{"compound": "AuCu2Al intermetallic", "space_group": "P4/mmm, #123", "method": "LDA", "ΔHf [eV per atom]": -0.25}
{"compound": "Ni8AgAu3", "space_group": "P-6m2", "method": "PBEsol", "ΔHf [eV per atom]": 0.26}
{"compound": "cadmium mercury telluride Cd6HgTe7", "space_group": "R3m, #160", "method": "WC", "remark": "doubtful: it includes the strain energy of another functional's geometry", "ΔHf [eV per atom]": -0.22}
{"compound": "scandium indium selenide ScInSe2", "space_group": "P-3m1, #164", "method": "SCAN", "ΔHf [eV per atom]": -1.30}